Simulation summary

We ran r2SCAN+rVV10 on a free-standing (011) film of 8 cation layers cut from monoclinic (P21/c) Hf0.5Zr0.5O2 (Hf and Zr in alternate planes, at -1.5% biaxial strain, bare) (remark: the same calculation in HSE06 missed its lab check; the k-mesh can miss a band edge) and found that its ionisation energy (from the bulk band edge, face with the higher vacuum level) is 7.35 eV and its ionisation energy (from the bulk band edge, face with the lower vacuum level) is 7.22 eV.

When a freestanding (100)-oriented antipolar Pbca HfO<sub>2</sub> thin film with a thickness of 6 cation layers (indexed on a 10.0 × 5.2 × 5.0 Å cell, with 1 × (O replaced by NH) on each face per 26 Å² cell) is calculated with one-shot HSE06 on r2SCAN+rVV10 orbitals and geometries (remark: not checked against measurements; sensitive to the arrangement of H; the k-mesh can miss a band edge), the ionisation energy (mean of both faces) is 6.35 eV, the electron affinity (mean of both faces) is 2.04 eV and the calculated band gap (counting any surface states) is 4.3 eV.

We ran HSE06 on r2SCAN+rVV10 geometries on a vacuum-separated ZrO<sub>2</sub> (001) slab containing 8 cation planes and constructed from the non-centrosymmetric orthorhombic structure (space group Pca2_1) (polar axis c, with 1 × (F⁻ added on the positive face and O replaced by F on the negative face) per 27 Å² cell) (remark: not checked against measurements; the k-mesh can miss a band edge) and found that its ionisation energy (polarization's positive face) is 7.20 eV, its ionisation energy (polarization's negative face) is 8.06 eV, its electron affinity (polarization's positive face) is 2.28 eV, its electron affinity (polarization's negative face) is 3.14 eV and its calculated band gap (counting any surface states) is 4.9 eV.

We ran one-shot HSE06 on r2SCAN+rVV10 orbitals and geometries on a free-standing (111) film of 2 cation layers cut from brookite (Pbca) TiO2 (indexed on a 9.2 × 5.4 × 5.1 Å cell, bare) (remark: this method missed its lab check; the k-mesh can miss a band edge) and found that its ionisation energy (from the bulk band edge, face with the higher vacuum level) is 8.09 eV and its ionisation energy (from the bulk band edge, face with the lower vacuum level) is 7.98 eV.

We ran one-shot HSE06 on r2SCAN+rVV10 orbitals and geometries on a (100)-oriented freestanding β-Ga<sub>2</sub>O<sub>3</sub> (C2/m) film 6 cation layers thick (indexed on a 12.2 × 3.0 × 5.8 Å cell, 2×1 cell, with 1 × (3 O replaced by 2 N) on each face per 35 Å² cell) (remark: not checked against measurements; the k-mesh can miss a band edge) and found that its ionisation energy (mean of both faces) is 7.25 eV, its electron affinity (mean of both faces) is 4.61 eV and its calculated band gap (counting any surface states) is 2.6 eV.